YScO3/PbZr0.5Ti0.5O3 on YScO3(001)
functional: a dielectric-dependent hybrid + SOC
remark: this method failed a lab check: barrier for electrons
CBM of PbZr0.5Ti0.5O3 relative to YScO3: -2.747 eV

SrHfO3/Sr0.5Pb0.5SnO3 on SrHfO3(001)
functional: a dielectric-dependent hybrid + SOC
remark: this method failed a lab check: barrier for electrons
CBM of Sr0.5Pb0.5SnO3 relative to SrHfO3: -2.341 eV

Ge1−xSnx (x = 0.0625)/ZnS0.375Se0.375Te0.25 heterojunction, pseudomorphic on GaAs(110)
functional: HSE06 + SOC
remark: this method failed a lab check: barrier for electrons
CBM of ZnS0.375Se0.375Te0.25 relative to Ge0.9375Sn0.0625: 0.190 eV

Zn0.0625Cd0.9375S/Hg0.125Zn0.625Mg0.25Se on CdS(001)
functional: HSE06 + SOC
CBM of Hg0.125Zn0.625Mg0.25Se relative to Zn0.0625Cd0.9375S: 0.355 eV
VBM of Zn0.0625Cd0.9375S relative to Hg0.125Zn0.625Mg0.25Se: -0.516 eV
theoretical energy gap of Zn0.0625Cd0.9375S: 2.124 eV
theoretical energy gap of Hg0.125Zn0.625Mg0.25Se: 1.964 eV

InAs1−xPx (x = 0.1875)/InxGa1−xAs (x = 0.875) heterojunction, pseudomorphic on GaSb(001)
functional: HSE06 + SOC
CBM of In0.875Ga0.125As relative to InAs0.8125P0.1875: -0.094 eV
VBM of InAs0.8125P0.1875 relative to In0.875Ga0.125As: -0.081 eV
theoretical energy gap of InAs0.8125P0.1875: 0.393 eV
theoretical energy gap of In0.875Ga0.125As: 0.218 eV

Ge/ZnxCd1−xS (x = 0.6875) heterojunction, pseudomorphic on Ge(110)
functional: HSE06 + SOC
remark: this method failed a lab check: barrier for electrons
CBM of Zn0.6875Cd0.3125S relative to Ge: -0.134 eV

β-Al0.5In0.5GaO3/β-Al0.75Ga1.25O3 on β-Ga2O3(001)
functional: a dielectric-dependent hybrid + SOC
CBM of β-Al0.75Ga1.25O3 relative to β-Al0.5In0.5GaO3: 0.661 eV
theoretical energy gap of β-Al0.5In0.5GaO3: 4.815 eV
theoretical energy gap of β-Al0.75Ga1.25O3: 5.714 eV

β-Al1.25In0.25Ga0.5O3/β-AlGaO3 on β-Ga2O3(001)
functional: a dielectric-dependent hybrid + SOC
CBM of β-AlGaO3 relative to β-Al1.25In0.25Ga0.5O3: 0.226 eV
theoretical energy gap of β-Al1.25In0.25Ga0.5O3: 5.923 eV
theoretical energy gap of β-AlGaO3: 6.044 eV

AlxGa1−xP (x = 0.75)/GaP heterojunction, pseudomorphic on GaP(110)
functional: HSE06 + SOC
CBM of GaP relative to Al0.75Ga0.25P: 0.453 eV
VBM of Al0.75Ga0.25P relative to GaP: -0.431 eV
theoretical energy gap of Al0.75Ga0.25P: 2.196 eV
theoretical energy gap of GaP: 2.218 eV

InxGa1−xP (x = 0.8125)/InxGa1−xAs (x = 0.875) heterojunction, pseudomorphic on InP(001)
functional: HSE06 + SOC
CBM of In0.875Ga0.125As relative to In0.8125Ga0.1875P: -0.518 eV
VBM of In0.8125Ga0.1875P relative to In0.875Ga0.125As: -0.481 eV
theoretical energy gap of In0.8125Ga0.1875P: 1.368 eV
theoretical energy gap of In0.875Ga0.125As: 0.369 eV

LaScO3/LaAlxIn1−xO3 (x = 0.5) heterojunction, pseudomorphic on LaAl0.5In0.5O3(001)
functional: a dielectric-dependent hybrid + SOC
remark: this method failed a lab check: barrier for electrons
CBM of LaAl0.5In0.5O3 relative to LaScO3: -0.028 eV

InxAl1−xSb (x = 0.1875)/AlSb heterojunction, pseudomorphic on In0.3125Al0.6875Sb(001)
functional: HSE06 + SOC
CBM of AlSb relative to In0.1875Al0.8125Sb: -0.125 eV
VBM of In0.1875Al0.8125Sb relative to AlSb: 0.048 eV
theoretical energy gap of In0.1875Al0.8125Sb: 1.401 eV
theoretical energy gap of AlSb: 1.325 eV

InxAl1−xSb (x = 0.125)/InAs heterojunction, pseudomorphic on GaSb(001)
functional: HSE06 + SOC
CBM of InAs relative to In0.125Al0.875Sb: -1.393 eV
VBM of In0.125Al0.875Sb relative to InAs: 0.304 eV
theoretical energy gap of In0.125Al0.875Sb: 1.352 eV
theoretical energy gap of InAs: 0.263 eV

SrSnO3/SrHfO3 on LaInO3(001)
functional: a dielectric-dependent hybrid + SOC
remark: this method failed a lab check: barrier for electrons
CBM of SrHfO3 relative to SrSnO3: 2.532 eV

KNbO3/Sr0.5Pb0.5HfO3 on Sr0.5Pb0.5HfO3(001)
functional: a dielectric-dependent hybrid + SOC
remark: this method failed a lab check: barrier for electrons
CBM of Sr0.5Pb0.5HfO3 relative to KNbO3: 2.042 eV

Sr0.5Ca0.5HfO3/KNbO3 on AgTa0.25Nb0.75O3(001)
functional: a dielectric-dependent hybrid + SOC
remark: this method failed a lab check: barrier for electrons
CBM of KNbO3 relative to Sr0.5Ca0.5HfO3: -3.080 eV

Si1−xGex (x = 0.71875)/Si1−xGex (x = 0.96875) heterojunction, pseudomorphic on Ge(001)
functional: HSE06 + SOC
CBM of Si0.03125Ge0.96875 relative to Si0.28125Ge0.71875: 0.110 eV
VBM of Si0.28125Ge0.71875 relative to Si0.03125Ge0.96875: -0.151 eV
theoretical energy gap of Si0.28125Ge0.71875: 0.774 eV
theoretical energy gap of Si0.03125Ge0.96875: 0.733 eV

In0.5Ga0.5As0.1875Sb0.8125/InAs on InAs(001)
functional: HSE06 + SOC
CBM of InAs relative to In0.5Ga0.5As0.1875Sb0.8125: -0.594 eV
VBM of In0.5Ga0.5As0.1875Sb0.8125 relative to InAs: 0.647 eV
theoretical energy gap of In0.5Ga0.5As0.1875Sb0.8125: 0.247 eV
theoretical energy gap of InAs: 0.300 eV

CaSnO3/KNbO3 heterojunction, pseudomorphic on PrScO3(001)
functional: a dielectric-dependent hybrid + SOC
remark: this method failed a lab check: barrier for electrons
CBM of KNbO3 relative to CaSnO3: -0.927 eV

In0.4375Ga0.5625As0.1875Sb0.8125/In0.5625Ga0.4375As0.125Sb0.875 heterojunction, pseudomorphic on InAs0.375Sb0.625(001)
functional: HSE06 + SOC
remark: a layer has next to no gap
CBM of In0.5625Ga0.4375As0.125Sb0.875 relative to In0.4375Ga0.5625As0.1875Sb0.8125: 0.046 eV
VBM of In0.4375Ga0.5625As0.1875Sb0.8125 relative to In0.5625Ga0.4375As0.125Sb0.875: 0.045 eV
theoretical energy gap of In0.4375Ga0.5625As0.1875Sb0.8125: -0.063 eV
theoretical energy gap of In0.5625Ga0.4375As0.125Sb0.875: 0.028 eV

InP/In0.75Al0.25As0.4375P0.5625 heterojunction, pseudomorphic on InP(001)
functional: HSE06 + SOC
CBM of In0.75Al0.25As0.4375P0.5625 relative to InP: 0.128 eV
VBM of InP relative to In0.75Al0.25As0.4375P0.5625: -0.097 eV
theoretical energy gap of InP: 1.384 eV
theoretical energy gap of In0.75Al0.25As0.4375P0.5625: 1.415 eV

PbTiO3/KTaxNb1−xO3 (x = 0.5) heterojunction, pseudomorphic on SrTiO3(001)
functional: a dielectric-dependent hybrid + SOC
remark: this method failed a lab check: barrier for electrons
CBM of KTa0.5Nb0.5O3 relative to PbTiO3: -0.244 eV

InP1−xSbx (x = 0.4375)/InAs heterojunction, pseudomorphic on InAs(110)
functional: HSE06 + SOC
CBM of InAs relative to InP0.5625Sb0.4375: -0.494 eV
VBM of InP0.5625Sb0.4375 relative to InAs: 0.253 eV
theoretical energy gap of InP0.5625Sb0.4375: 0.540 eV
theoretical energy gap of InAs: 0.300 eV

AlAs1−xPx (x = 0.6875)/GaAs1−xPx (x = 0.5625) heterojunction, pseudomorphic on GaAs0.4375P0.5625(110)
functional: HSE06 + SOC
CBM of GaAs0.4375P0.5625 relative to AlAs0.3125P0.6875: 0.576 eV
VBM of AlAs0.3125P0.6875 relative to GaAs0.4375P0.5625: -0.646 eV
theoretical energy gap of AlAs0.3125P0.6875: 2.100 eV
theoretical energy gap of GaAs0.4375P0.5625: 2.029 eV

Hg0.3125Cd0.6875S/Zn0.75Cd0.25Se0.6875Te0.3125 on InP(110)
functional: HSE06 + SOC
CBM of Zn0.75Cd0.25Se0.6875Te0.3125 relative to Hg0.3125Cd0.6875S: 0.811 eV
VBM of Hg0.3125Cd0.6875S relative to Zn0.75Cd0.25Se0.6875Te0.3125: -0.678 eV
theoretical energy gap of Hg0.3125Cd0.6875S: 1.473 eV
theoretical energy gap of Zn0.75Cd0.25Se0.6875Te0.3125: 1.607 eV

InxAl1−xAs (x = 0.5625)/Al0.3125Ga0.6875As0.375Sb0.625 heterojunction, pseudomorphic on InP(001)
functional: HSE06 + SOC
CBM of Al0.3125Ga0.6875As0.375Sb0.625 relative to In0.5625Al0.4375As: 0.443 eV
VBM of In0.5625Al0.4375As relative to Al0.3125Ga0.6875As0.375Sb0.625: -0.623 eV
theoretical energy gap of In0.5625Al0.4375As: 1.293 eV
theoretical energy gap of Al0.3125Ga0.6875As0.375Sb0.625: 1.113 eV

Sr0.5Ca0.5Zr0.75Ge0.25O3/BaTiO3 on Sr0.5Ca0.5Zr0.75Ge0.25O3(001)
functional: a dielectric-dependent hybrid + SOC
remark: this method failed a lab check: barrier for electrons
CBM of BaTiO3 relative to Sr0.5Ca0.5Zr0.75Ge0.25O3: -2.290 eV

Hg0.5Mg0.5S/Zn0.375Cd0.625S0.4375Se0.5625 on InP(001)
functional: HSE06 + SOC
CBM of Zn0.375Cd0.625S0.4375Se0.5625 relative to Hg0.5Mg0.5S: 0.252 eV
VBM of Hg0.5Mg0.5S relative to Zn0.375Cd0.625S0.4375Se0.5625: -0.347 eV
theoretical energy gap of Hg0.5Mg0.5S: 1.959 eV
theoretical energy gap of Zn0.375Cd0.625S0.4375Se0.5625: 1.864 eV

SrxPb1−xZrO3 (x = 0.5)/SrSnO3 heterojunction, pseudomorphic on SrSnO3(001)
functional: a dielectric-dependent hybrid + SOC
remark: this method failed a lab check: barrier for electrons
CBM of SrSnO3 relative to Sr0.5Pb0.5ZrO3: -1.376 eV

InxGa1−xAs (x = 0.5625)/InAs1−xPx (x = 0.75) heterojunction, pseudomorphic on InP(001)
functional: HSE06 + SOC
CBM of InAs0.25P0.75 relative to In0.5625Ga0.4375As: 0.211 eV
VBM of In0.5625Ga0.4375As relative to InAs0.25P0.75: 0.281 eV
theoretical energy gap of In0.5625Ga0.4375As: 0.601 eV
theoretical energy gap of InAs0.25P0.75: 1.094 eV

CdS1−xTex (x = 0.375)/CdS1−xSex (x = 0.4375) heterojunction, pseudomorphic on ZnTe(001)
functional: HSE06 + SOC
CBM of CdS0.5625Se0.4375 relative to CdS0.625Te0.375: -0.148 eV
VBM of CdS0.625Te0.375 relative to CdS0.5625Se0.4375: 0.515 eV
theoretical energy gap of CdS0.625Te0.375: 1.284 eV
theoretical energy gap of CdS0.5625Se0.4375: 1.652 eV

Na0.5Ag0.5NbO3/LaAlO3 on Na0.5Ag0.5NbO3(001)
functional: a dielectric-dependent hybrid + SOC
remark: this method failed a lab check: barrier for electrons
CBM of LaAlO3 relative to Na0.5Ag0.5NbO3: 2.210 eV